Simulation summary

ordered LuTe0.5S0.5 (R3m, no. 160)
functional: PBEsol
E_f: -1.61 eV per atom

ordered Sc0.25In0.375Ga0.375N (P3m1, no. 156)
functional: LDA
remark: doubtful: it includes the strain energy of another functional's geometry
E_f: -0.83 eV per atom

HfTiCN (Pmma)
functional: r²SCAN
E_f: -1.28 eV per atom

Sc2AgSn (Fm-3m, no. 225)
functional: TPSS
E_f: -0.51 eV per atom

TlGaAl3As5 (Imm2, no. 44)
functional: r²SCAN+rVV10
E_f: -0.41 eV per atom

BeCd2ZnS4 (R3m, no. 160)
functional: PET-OMAD-S (machine-learned potential)
E_f: -0.71 eV per atom

Zr4AgCu (P4/mmm, no. 123)
functional: LAK
remark: doubtful: it includes the strain energy of another functional's geometry
E_f: -0.05 eV per atom

Sr2Pd3Ge (R-3m, no. 166)
functional: vdW-DF-cx
remark: doubtful: it includes the strain energy of another functional's geometry
E_f: -0.70 eV per atom

In2GeSTe2 (P3m1, no. 156)
functional: r²SCAN+rVV10
remark: doubtful: it includes the strain energy of another functional's geometry
E_f: -0.29 eV per atom

HfNbTi2N4 (Cmmm)
functional: TM
E_f: -1.66 eV per atom

MnNi5 (Cmmm, no. 65)
functional: MS-B86bl
remark: doubtful: it includes the strain energy of another functional's geometry
E_f: -0.12 eV per atom

Fr3TeSe (P-6, no. 174)
functional: r²SCAN+rVV10
E_f: -1.16 eV per atom